Computed values

* ZrMoS4 (space group P-6m2): rev-vdW-DF2 (remark: doubtful: the average over energy may be far from the value at the Fermi level itself, and can even change the other way) electronic DOS in a window of about ±0.4 eV centered on the Fermi energy 0.187 states/eV per atom
* NaSn2 (space group C2/m), neutral Sn monovacancy (V_Sn) (site 5 of 5), 24-atom cell: PBE electronic DOS in a window of about ±0.4 eV centered on the Fermi energy 0.292 states/eV per atom
* ordered CdSe0.5Te0.5 (space group R3m), (11-20) facet, 6.7 Å film: HSE06@PBE calculated bandgap energy 2.15 eV
* hcp Zn (space group P63/mmc), (10-10) surface, 11.5 Å film: PBE electronic DOS in a window of about ±0.4 eV centered on the Fermi energy 0.251 states/eV per atom
* ordered Al0.625Ga0.375Te0.5Se0.5, neutral Ga on the Se site (Ga_Se) (site 1 of 3) in a sheet, 32-atom cell, from the pure elements: MACE-MPA-0 (machine-learned potential) ΔEf 2.56 eV
* hexagonal YPdAl (space group P-62m): r²SCAN+rVV10 electronic DOS in a window of about ±0.4 eV centered on the Fermi energy 0.614 states/eV per atom
* MgO, (110) facet, 10.4 Å film: PBEsol CBM depth below vacuum 2.58 eV [expt.: MgO (Fm-3m): electron affinity 1 eV]
* face-centered cubic Sn, (111) facet, 8.4 Å film: WC (remark: doubtful: it includes the strain energy of another functional's geometry) E_surf 0.37 J/m² [expt.: Sn (I41/amd): mean surface energy 0.685 J/m² (solid-vapour, at the melting point)]
* NaLi2H3 (space group P-3m1), (10-10) facet, 7.9 Å film: LDA (remark: doubtful: it includes the strain energy of another functional's geometry) E_surf 0.89 J/m²
* Ni3Al4 (space group C2/m), (001) facet, 4.6 Å film: MEAM (force field) E_surf 1.19 J/m²
* CsAuI2Cl (space group I4/mmm): PBE (remark: doubtful: the cell and its end members may not have kept one structure) mixing energy relative to CsAuCl3 and CsAuI3 in the I4/mmm structure -1.367 meV atom⁻¹
* ordered Cd0.5Zn0.5S0.75Se0.25 (space group Pm): PBE calculated max. energy gap near EF 0.870 eV, calculated HOMO-LUMO gap 0.870 eV